Calculated properties

- WS2, doped with 10^20.54 cm⁻³ Ta, grown at 1100 °C with anion share 0.6: VASP (PBEsol with hybrid band edges) log10 of the hole concentration in cm⁻³ 20.54, acceptor ionization energy 0.203 eV, supersaturation (μ − μ<sub>sat</sub>) -0.0210 eV
- CdTe, doped with 10^17.5 cm⁻³ As, grown at 950 °C with anion share 0.3: VASP (PBEsol with hybrid band edges) log10 of the hole concentration in cm⁻³ 17.26, acceptor ionization energy 0.0729 eV, log₁₀ of the concentration of compensating charges in cm⁻³ 16.75, supersaturation (μ − μ<sub>sat</sub>) -0.618 eV
- Ge, doped with 10^20.21 cm⁻³ Be and 10^15 cm⁻³ C, grown at 450 °C: VASP (PBEsol with hybrid band edges) log10 of the hole concentration in cm⁻³ 19.70, log₁₀ of the concentration of compensating charges in cm⁻³ 12.26, supersaturation (μ − μ<sub>sat</sub>) 1.39 eV
- zinc-doped CuGaSe<sub>2</sub> with a dopant concentration of 10^20.7 cm⁻³, grown at 950 °C with anion and copper shares of 1 and 1 respectively: HSE (33% exact exchange) defect energies with mass action log10 of the hole concentration in cm⁻³ 20.00, log₁₀ of the concentration of compensating charges in cm⁻³ 20.31, supersaturation (μ − μ<sub>sat</sub>) -0.0404 eV